the gas-phase oxidative addition Pt(CH3)2(CO) + H2 → PtH2(CH3)2(CO) by transition-state theory with Eckart tunneling on ωB97M-V//ωB97X-D3(BJ) (remark: this method missed its lab check on rates; needs a change of spin, so may be far slower; may be far slower at low pressure; a path in another spin may be far faster; strong spin-orbit coupling is left out) → log10 of the high-pressure-limit rate constant (cm³ molecule⁻¹ s⁻¹) for the triplet pathway at 100 °C -38.5, log10 of the high-pressure-limit rate constant (cm³ molecule⁻¹ s⁻¹) for the triplet pathway at 200 °C -32.7, log10 of the high-pressure-limit rate constant (cm³ molecule⁻¹ s⁻¹) for the triplet pathway at 300 °C -28.9, log10 of the high-pressure-limit rate constant (cm³ molecule⁻¹ s⁻¹) for the triplet pathway at 400 °C -26.2
the gas-phase dissociative ionization e⁻ + Ir(EtCp)2 → Ir(EtCp) + EtCp⁺ + 2 e⁻ by ωB97M-V//ωB97X-D3(BJ) (remark: not checked against measurements; a ground state's spin is unsure) → minimum energy thermochemically required for the reaction at 0 K 12.56 eV
pristine copper (111) substrate, C atom (bonded to 3 F and C; one of 2 alike) of intact adsorbed hexafluoroacetylacetone (enol), adsorbed at an areal density of 1.14/nm² by RPBE ΔSCF on r²SCAN+rVV10 geometries (remark: not checked against measurements) → core-level C 1s binding-energy shift (relative to C bonded to 3 F and C in gaseous Hhfac, 1.34, 1.34, 1.34 and 1.52 Å from its heavy neighbours, after adding the adsorbate-free surface's work function) -3.05 eV
amorphous Al2O3 with 7.2 OH per nm², reaction O-H* + Ti(NMe2)4 → O-Ti(NMe2)3* + HNMe2 (Ti(NMe2)4 = tetrakis(dimethylamido)titanium), 1.11 nm² cell by r²SCAN+rVV10 (remark: one patch of a glass that a learned potential made; other bonds change too; the slab has a lower form) → Bader partial charge on the reacting Ti atom in the transition-state structure 2.09 e, Bader partial charge on the reacting N atom in the transition-state structure -1.22 e
the reaction CH3* → CH2* + H* on Rh(111) precovered with 6.0 CH3 per nm², 1.01 nm² cell by harmonic transition-state theory on optB88-vdW//rev-vdW-DF2 (remark: the same calculation in rev-vdW-DF2 missed its lab check on clean surfaces' barriers; the search may have missed a lower arrangement of the layer) → log10 of the forward rate constant in s⁻¹ at 200 °C 10.7, log10 of the forward rate constant in s⁻¹ at 300 °C 11.1, log10 of the forward rate constant in s⁻¹ at 400 °C 11.4, log10 of the site-normalized backward rate constant in s⁻¹ at unit coverages, 300 °C 8.0
[TaO(C2H4NO2)2(OH)(H2O)](aq), distorted pentagonal bipyramidal, singlet, ligand bound by 2 amine N and 2 carboxyl O; ligand, in any protonation state: glycinate by ωB97M-V/SMD//B3LYP-D4 with no outer waters → HOMO energy -10.425 eV, energy of the lowest unoccupied molecular orbital (which may be diffuse) 0.717 eV, implicit-solvent free energy of solvation -202.5 kJ/mol, μ 8.82 D
InGaZnO4 with an amorphous structure, O atom (bonded to 2 In and 1 Zn; 2.97 Å from the defect) at interstitial H (charge +1; as a hydroxyl; nearest metals Zn at 2.3 Å, In at 2.5 Å, In at 2.6 Å, Ga at 2.8 Å and Zn at 3.0 Å) by LAK on r²SCAN geometries (remark: such values missed their lab check; a learned potential made the glass) → nuclear quadrupole coupling constant C_Q of ¹⁷O 5.20 MHz
otherwise clean Si0.5Ge0.5(001)-2×1, strained to the lattice of Si (−2.0%), reaction Cl* + H* → HCl(g) (recombinative desorption) at neighbouring atoms of two dimers in one row (Si-Cl and Ge-H), 2.36 nm² cell by HSE06-D3(BJ)//r²SCAN+rVV10 (remark: r2SCAN+rVV10 missed its lab check on barriers; one random arrangement of the alloy; the saddle may be that of another motion) → activation energy 1.74 eV, backward barrier from the adsorbed products 0.08 eV, overall activation energy, largest rise from any state to a later one, with desorption included 2.10 eV
Al2O3/SiO2 gate stack on Si(001), Si atom (bonded to 4 Si at 2.34 to 2.42 Å; 1.7 Å into the Si from the Si/SiO2 interface at the channel's lower face) in a stack by r²SCAN ΔSCF on HSE06 geometries (remark: atoms' shifts narrowly missed their lab check; one small model of the interface; the frozen core made Si's shifts 12% too large in test molecules) → Si 2p core-electron binding energy shift (ΔCEBE), with the average inside the silicon set to zero -0.14 eV
amorphous SiO2 film surface with an areal OH density of 4.1/nm², reaction O-[C3H9Si]* + Ru(acac)3 → O-Ru(acac)2* + [C3H9Si]acac (Ru(acac)3 = tris(acetylacetonato)ruthenium) at a full inhibitor layer of (dimethylamino)trimethylsilane (bound by SiMe3(NMe2) + H* → SiC3H9* + C2H7N; 2.8 per nm²), A = 1.45 nm² per cell by r²SCAN+rVV10 (remark: not checked against measurements; crowded by its periodic images; from a constrained structure, not a true saddle; one patch of a glass that a learned potential made; the slab has a lower form) → surface reaction barrier starting from the adsorbed state 4.08 eV
gaseous W(PF3), name: (trifluorophosphine)tungsten by CCSD(T)//ωB97X-D3(BJ) (remark: not checked against measurements; includes a large, rough spin-orbit shift; a ground state's spin is unsure) → IP_vert 7.33 eV, adiabatic ionization energy 6.80 eV
orthorhombic Cu3SbS4 [Pmn2_1, #31], r2SCAN-relaxed structure, c < b < a by LAK (remark: its Fermi surface is small, so slight doping could change this greatly; it has a gap, or nearly one, in some functional, so may be no metal) → specific Sharvin conductance, (001) plane 0.00160 ×10¹⁵ S/m², specific Sharvin conductance, (100) plane 0.00193 ×10¹⁵ S/m², specific Sharvin conductance, (010) plane 0.00169 ×10¹⁵ S/m², specific Sharvin conductance, (110) plane 0.00181 ×10¹⁵ S/m², specific Sharvin conductance, (101) plane 0.00171 ×10¹⁵ S/m², specific Sharvin conductance, (011) plane 0.00163 ×10¹⁵ S/m²
2H-MoS2, nitrogen interstitial by G0W0 from r²SCAN + r²SCAN+rVV10 relaxation energies (remark: a lower state may be missing; not converged with the cell's size; not checked against measurements) → transition level ε(0/−) measured from the VBM 0.68 eV
orthorhombic ordered Hf0.5Zr0.5O2 [Cmmm, #65], carbon substituting for zirconium by HSE06 hybrid DFT → q_min (lowest stable charge state) -2 e
(10-14) twin interface in TaN (WC type) by r2SCAN meta-GGA (remark: not checked against measurements; a lower structure may exist) → ideal fracture energy referenced to plain, relaxed crystal surfaces 5.30 J/m^2
2H-WSe2, lithium interstitial, under the most favourable growth conditions for the dopant, Δμ_Li = -1.67 eV relative to the elemental phase by r²SCAN+rVV10 with HSE06 band edges + a hydrogenic model with r²SCAN's band mass (remark: a lower state may be missing; not checked against measurements) → formation energy at the VBM for charge state 0 1.75 eV
clean (111) surface of platinum, MoO2Cl2 adsorbed on a full inhibitor layer of (dimethylamino)trimethylsilane (bound by SiMe3(NMe2) → SiC5H14N* + ½ H2; 1.8 per nm²), A = 1.67 nm² per cell by transition-state theory on optB88-vdW//r²SCAN+rVV10 (remark: not checked against measurements; with estimated vibrations) → activation energy of non-dissociative desorption at 400 °C (Arrhenius) 0.58 eV, log10 of the molecular desorption rate constant in s⁻¹ at 250 °C 10.8, log10 of the molecular desorption rate constant in s⁻¹ at 400 °C 12.1, log10 of the molecular desorption rate constant in s⁻¹ at 550 °C 12.9
tetragonal WSi2 [I4/mmm, #139], C11b-type, under equal biaxial tensile strains in (110), zero stress normal to the plane by r2SCAN meta-GGA (remark: past the first instability in r2SCAN) → in-plane Cauchy stress (σ1 + σ2)/2 under 10% biaxial strain 33.9 GPa, in-plane Cauchy stress (σ1 + σ2)/2 under 12% biaxial strain 35.9 GPa, in-plane Cauchy stress (σ1 + σ2)/2 under 14% biaxial strain 36.8 GPa, in-plane Cauchy stress (σ1 + σ2)/2 under 16% biaxial strain 36.8 GPa, in-plane Cauchy stress (σ1 + σ2)/2 under 18% biaxial strain 35.1 GPa
gas-phase reaction GeF4(SMe2) → GeF4 + Me2S by a collision-limit estimate on PBE0-D3(BJ) (remark: not checked against measurements) → log10 of an upper bound on the high-pressure rate constant in s⁻¹ at 200 °C 12.4
superlattice built from repeated rutile TiO2/HfO2 (001) bilayers, 1 and 3 cation planes in turn, stress-free, space group Cmmm by DD-PBE0 on r²SCAN+rVV10 geometries (remark: not checked against measurements) → calculated band gap 4.40 eV
Mo(110), with half a layer of O in threefold hollows (2×1), F atom (in F4Mo; bonded to Mo, and to Mo of the surface) of reacted MoF6 (split into F4Mo (on Mo and O) and 2 × F (on Mo)), coverage 0.89 per nm² by r²SCAN on r²SCAN+rVV10 geometries (remark: other products may be lower) → atoms-in-molecules (AIM) charge on F in the ground state -0.69 e, Q_Bader of F (final state, incl. core-hole charge) -0.04 e, Bader electrons gained by the adsorbate upon core-hole creation (overestimates the charge transfer) 0.55
monoclinic (P21/c) ZrO2 with Lu on 18.8% of the cation sites and compensating vacancies on 4.69% of the O sites, stress-free, one quasi-random Zr26Lu6O61 cell by DFT (PBEsol) (remark: not checked against measurements; the monoclinic phase is strongly distorted) → one third of the trace of the optical dielectric tensor 5.04
Cl on O's site in amorphous In-Ga-Zn oxide (In:Ga:Zn = 3:2:1), at an O site originally bonded to Zn at 2.01 Å, In at 2.04 Å, In at 2.10 Å by r2SCAN meta-GGA (remark: a learned potential made the glass; not checked against measurements; one site in one model) → ΔE_rxn of O vacancy filling (½Cl2 reference, charge 0 → +1, EF = EC, negative when favored) -2.09 eV, ΔE_rxn of O vacancy filling (½Cl2 reference, charge +2 → +1, EF = EC, negative when favored) -1.66 eV
B-Nb2O5 [C2/c, #15], carbon interstitial by r2SCAN meta-GGA → minimum C–O interatomic distance in charge state +4 1.27 angstrom, minimum C–O interatomic distance in charge state +3 1.27 angstrom, minimum C–O interatomic distance in charge state 0 1.24 angstrom
otherwise adsorbate-free Si(001)-(2×1), reaction AlCl2* → AlCl* + Cl* (decomposition of an adsorbed fragment; the group's Cl moves to a surface Si atom that is two bonds from its site, and its Al atom bonds to a surface Si atom that is three or more bonds from its site) at the two atoms of one dimer (Si-AlCl2 and Si-Cl), A = 2.36 nm² per surface cell by rev-vdW-DF2//r²SCAN+rVV10 (remark: not checked against measurements; the initial surface has a lower form; the surface rearranged as it relaxed) → reaction energy ΔE 0.04 eV, reaction energy to the product, at the best site found -0.64 eV
amorphous MoO3 surface bearing 4.1 OH groups per square nanometer, a model of the native oxide on Mo metal, reaction O-H* + MoO2Cl2 → O-MoO2Cl* + HCl at a full inhibitor layer of 3-hexyne (bound by hexyne + H* → C6H11*; 2.7 per nm²), less one molecule per cell,, A = 1.46 nm², P = 10 Pa by transition-state theory on r²SCAN+rVV10 (remark: not checked against measurements; from a constrained structure, not a true saddle; one patch of a glass that a learned potential made; the products lie above the transition state; with estimated vibrations) → log10(net TOF / s⁻¹) at 250 °C, without competing reactions -1.2, log10(net TOF / s⁻¹) at 400 °C, without competing reactions -1.0, log10(net TOF / s⁻¹) at 550 °C, without competing reactions -1.0
the gas-phase ion-pair formation e⁻ + Pt(MeCp)Me → PtMe⁻ + MeCp⁺ + e⁻ by r²SCAN-D4//ωB97X-D3(BJ) (remark: not checked against measurements; a ground state's spin is unsure) → minimum energy thermochemically required for the reaction at 0 K 8.81 eV
the reaction CH3N(CH)CHCHNCH3* → CH3NCHCH* + CH3NCH* on Co/Si-terminated CoSi(100) by RPBE//rev-vdW-DF2 (remark: not checked against measurements) → reaction energy with each species adsorbed separately -0.32 eV
4H-SiC, tungsten interstitial, most stable geometry for each charge state by HSE06 hybrid DFT (remark: not checked against measurements) → transition level ε(+/0) measured from the VBM 1.90 eV, pressure derivative of the (+1/0) level position above the valence-band maximum -2 meV/GPa, pressure coefficient of EC − ε(+1/0) 5 meV/GPa
one added water molecule (whole or as two hydroxyls) in amorphous In-Ga oxide (In:Ga = 1:1), at a site beside a void where it rests at charge 0 as two hydroxyls, with O bonded to In at 2.16 Å, In at 2.16 Å, Ga at 2.17 Å, and O bonded to Ga at 2.09 Å, In at 2.18 Å by r2SCAN meta-GGA (remark: a learned potential made the glass; not checked against measurements, and a related check on crystals missed; one site in one model) → energy of the dissociated state (two OH groups) relative to the molecular state -0.08 eV
H3PO4-promoted Si–N hydrolysis of the silicon nitride model cluster Si(NH2)3-NH2 in water, 3 additional explicit water molecules, 1 M etchant, associative mechanism by ωB97M-V/SMD//B3LYP-D4 (remark: this method missed its lab check) → G_rel of the reactant complex (RC) at 25 °C, with the infinitely separated reactants set to zero -21.1 kJ/mol, ΔG of TS1 for Si-O bond formation at 25 °C with respect to the separate reactants 17.3 kJ/mol, ΔG of the first intermediate (adduct) vs. separated reactants at 25 °C -22.7 kJ/mol, Gibbs free energy of the second transition state (H transfer) relative to the separated reactants at 25 °C -4.8 kJ/mol, ΔG of the second intermediate vs. separated reactants (adduct, 25 °C) -11.7 kJ/mol, ΔG(separated reactants → adduct IM3) at 25 °C -72.6 kJ/mol
C2H5* → CH3* + CH2* over the Si-terminated (011) facet of RhSi (MnP-type structure, b < a < c) by r²SCAN+rVV10//rev-vdW-DF2 (remark: not checked against measurements) → reaction energy with each species adsorbed separately 0.25 eV